DFT results

Formula, Space group, System, Functional, Remark, Result, experimental value
Tl9Sb2AsS9, P3m1, -, revPBE, doubtful, hole effective mass (harmonic mean over directions) 0.533 m_e, -
ZrTaSi4, F222, -, PBE+rVV10L, -, "near-Fermi-level density of states (DOS, window half-width ≈ 0.2 eV) 0.219 states/eV per atom", -
BaSr2Ru3O9, Cmmm, -4.5% biaxial strain in the (100) plane, PBE, -, a-axis length 5.873 Å; unit-cell edge length b 16.14 Å; c-axis lattice parameter 3.823 Å; density ρ 6.962 g/cm³; average distance from each atom to its closest neighbor 2.094 Å; shortest bond length from Sr to its first coordination sphere 2.631 Å, -
LuTiCo11, Imm2, -, PBE, -, total magnetic moment per atom 1.15 μB/atom, -
TiYO3, P3m1, under 20 GPa, LDA, -, calculated band gap Eg 0.00 eV, "TiYO3 (perovskite, Pnma) at ambient pressure: band gap = 1.0 eV (Mott insulator)"
Sn4O7Te, Pmm2, on the lattice of Zr4O7Te, HSEsol, -, calculated band gap Eg 0.00 eV, -
BiSbSe3, Cc, -, HSE06@PBE, -, calculated band gap Eg 1.19 eV, -
ordered Hf0.25Zr0.25Ti0.5O2, C222, -, PBEsol, -, a-axis length 5.491 Å; unit-cell edge length b 10.08 Å; c-axis lattice parameter 5.492 Å; density ρ 5.389 g/cm³; average distance from each atom to its closest neighbor 1.979 Å; shortest bond length from Zr to its first coordination sphere 2.027 Å, -
GeTiO4, Cmmm, in the GeSiO4 lattice, r2SCAN0, -, calculated band gap Eg 4.30 eV, -
NdAu2Sn2, I4/mmm, -, PBEsol, -, total magnetic moment per atom 0.71 μB/atom, -
W3Pt, Pm-3m, in the Fe3Pt lattice, PBEsol, -, "near-Fermi-level density of states (DOS, window half-width ≈ 0.2 eV) 0.599 states/eV per atom; average Fermi velocity 8.118 10⁵ m/s; polarization-averaged intraband plasma energy 9.654 eV; ρ0λ averaged over transport directions 4.739 10⁻¹⁶ Ω m²", -
ReWMo2O12, I4mm, uniaxial [001] strain of +1.2%, PBEsol, -, V/N 13.8 Å3/atom, -
WNbS4, C2/m, under 3 GPa, PBE+D3(BJ), -, V/N 17.2 Å3/atom, -
cubic elpasolite K2NaCrF6, -, -, BLYP, -, maximum site-projected spin moment 2.741 Bohr magnetons, -
TiVO4, Pmc21, -, PBEsol, -, V/N 15.9 Å3/atom, -
ScV2N2Br, P-6m2, -, r2SCAN+rVV10, -, E_f -1.14 eV/atom, -